Computed values

When the (010) surface of marcasite-type OsP2 (Pnnm) (5.9 Å film) is calculated with r2SCAN meta-GGA, the mean distance to the nearest neighbour is 2.242 Å, the distance between the film's outermost nuclei is 4.498 Å and the shortest distance between two atoms is 2.238 Å.
We ran r2SCAN meta-GGA on a neutral Cl vacancy defect in a sheet of Cu2WP2Cl2 (28-atom supercell) (remark: doubtful) and found that its electron affinity is 4.57 eV.
We ran DFT (PBE) on Ta2NbCN2 (Amm2) and found that its density of states within about 0.2 eV of the Fermi level is 0.235 states/eV per atom, its shear modulus (Hill average) is 167.4 GPa and its Young's modulus (Hill average) is 421.7 GPa.
When MgCuO2 (I41/amd) is calculated with MACE-MPA-0 (machine-learned potential), the volume is 10.0 Å³/atom.
When nickel monosilicide (NiSi) (#59) is calculated with DFT-LDA (remark: doubtful: it includes the strain energy of another functional's geometry), the formation energy is -0.48 eV/atom. Experiment gives NiSi (Pnma) a formation enthalpy of -86.1 kJ/mol (298 K).
We ran DFT-LDA on the neutral H interstitial in MgSc7 (#187) (24-atom supercell) and found that its density of states within about 0.4 eV of the Fermi level is 1.597 states/eV per atom.
When Cr on the Mo site in WMoN2 (#25) (1/8 substitution) is calculated with DFT (PBEsol), the lattice constant a is 2.840 Å, the lattice constant b is 2.838 Å, the lattice constant c is 4.932 Å, the mean distance from the doped site to its 6 nearest neighbours is 2.172 Å and the change in volume per atom is -0.831 %.
We ran DFT (PBEsol) on the (110) surface of W4Mo3 (I4/mmm) (6.7 Å film) and found that its work function is 4.86 eV.